Calculated properties

Formula  Symmetry  Theory  Result
CaMg12  I4/mmm  r²SCAN  11 component of the elastic stiffness tensor in Voigt notation 78.7 GPa; 12 component of the elastic stiffness tensor in Voigt notation 12.1 GPa; 13 component of the elastic stiffness tensor in Voigt notation 20.4 GPa; 33 component of the elastic stiffness tensor in Voigt notation 66.3 GPa; 44 component of the elastic stiffness tensor in Voigt notation 23.7 GPa; 66 component of the elastic stiffness tensor in Voigt notation 20.3 GPa
F6O2Zn2  P2/c  r2SCAN+rVV10  Zn magnetic moment 0.17 Bohr magnetons; O magnetic moment -0.32 Bohr magnetons
ClCs2I5Th  I4mm  r2SCAN+rVV10  first-order pressure coefficient of the electronic gap -203 meV/GPa; calculated change in band gap per unit volumetric strain 2.47 eV; calculated dE_g^dir/d ln V 2.47 eV; bulk modulus B 12.1 GPa
AcAg4Cd2  I4/mmm  r²SCAN  interband ε2 at 0.5 eV 70; interband ε2 at 0.75 eV 44; interband ε2 at 1 eV 35; interband ε2 at 1.25 eV 29; interband ε2 at 1.5 eV 28; interband ε2 at 2 eV 14
Gd2Ge2OSc2  I4/mmm  r²SCAN  magnetic moment 2.25 μB/atom
LaSc2Y4  P1  r²SCAN  ΔHf 0.08 eV atom⁻¹
Cs4H2BrCl  P2/m  r2SCAN+rVV10  principal EFG component Vzz at the Br site 1.22 ×10²¹ V/m²; Br quadrupolar asymmetry parameter ηQ 0.30; magnitude of CQ(Br) 9.13 MHz; highest Br NQR frequency 4.63 MHz; principal EFG component Vzz at the Cl site 0.61 ×10²¹ V/m²; Cl quadrupolar asymmetry parameter ηQ 0.26
AgAu2Bi  P4/mmm  r²SCAN  real permittivity ε′ at 633 nm -11; absorptive part ε2 of the complex permittivity for 633 nm light 24